compound  space group  case  functional  magnetic moment per atom [μ_B/atom]  lab value
Cu₂MnGaSe₄  I-4, no. 82  -1.6% biaxial strain in the (001) plane  GGA-PBE  0.50  -
CoPtNi  P3m1, no. 156  +1.5% uniaxial strain along [11-20]  GGA-PBEsol  0.89  -
gadolinia  P-3m1, no. 164  on the lattice of La2O3  HSEsol  2.80  -
ScNi5  P6/mmm  +2.4% biaxial strain in the (10-10) plane  r²SCAN  0.33  -
ordered MnSe₀.₅Te₀.₅  P-6m2, no. 187  +0.5% biaxial strain in the (11-20) plane  LDA  0.00  -
CaMn₂F₈  I422, no. 97  -  r²SCAN  0.00  -
SrGeCrNbO₆  F-43m, no. 216  on the lattice of SrSnCrNbO6  r²SCAN  0.30  -
hexagonal manganese antimonide  -  on the lattice of MnBi  revTPSS  1.74  unstrained MnSb (P63/mmc): saturation moment per atom 1.76 μB (0 K)
Ca₈VGe₂O₁₄  C2, no. 5  -  r²SCAN  0.04  -
Fe5SnN6  C2/m  -  LDA  1.01  -
RuCoSnAl  P4mm  +2% biaxial strain in the (001) plane  GGA-PBE  0.11  -
M'-type dysprosium tantalate  -  +1% biaxial strain in the (010) plane  GGA-PBEsol  0.83  -